Na$_{2}$SnOsO$_{6}$ (C2/m) by r2SCAN meta-GGA -> formation energy from the elements -1.55 eV/atom
Zn$_{4}$Fe$_{11}$O$_{20}$ (I4$_{1}$/a) by r2SCAN+U -> volume 10.8 Å³ per atom